DFT results

compound; symmetry; case; functional; result
In4TeSeS2; Pm; -2.25% biaxial strain in the (001) plane; DFT-PBEsol; "longest center-to-vertex distance in the Te coordination polyhedron 2.889 Å; lattice strain Δd/d_0 of the (001) planes 1.096 %"
WMo3Te8; Imm2; (010) biaxial strain, ε = -1.5%; rev-vdW-DF2; "longest center-to-vertex distance in the Te coordination polyhedron 2.728 Å; lattice strain Δd/d_0 of the (010) planes 0.769 %"
Mg2CdHgTe4; Cm; (001) biaxial strain, ε = -1.5%; DFT-PBEsol; "longest center-to-vertex distance in the Te coordination polyhedron 2.822 Å; lattice strain Δd/d_0 of the (001) planes 1.828 %"
CdIn2Se2Te2; C2; ε_[100] = +1.5%, uniaxial; DFT-PBE; "longest center-to-vertex distance in the Te coordination polyhedron 2.858 Å; average strain perpendicular to the loading direction -0.381 %"
BiSbSeTe2; C2/m; (100) biaxial strain, ε = -1.5%; PBE+D3(BJ); "longest center-to-vertex distance in the Te coordination polyhedron 3.051 Å; lattice strain Δd/d_0 of the (100) planes 1.683 %"
TeSe5; C2; -2.4% biaxial strain in the (001) plane; PBE+D3(BJ); "longest center-to-vertex distance in the Te coordination polyhedron 2.653 Å; lattice strain Δd/d_0 of the (001) planes 1.549 %"
NiVTe4; P2_1/m; ε_[010] = -2.4%, uniaxial; DFT-PBEsol; "longest center-to-vertex distance in the Te coordination polyhedron 2.727 Å; average strain perpendicular to the loading direction 0.875 %"
Cd6Hg2MgZnTe10; Pm; (001) biaxial strain, ε = -2%; DFT-PBE; "longest center-to-vertex distance in the Te coordination polyhedron 2.868 Å; lattice strain Δd/d_0 of the (001) planes 1.541 %"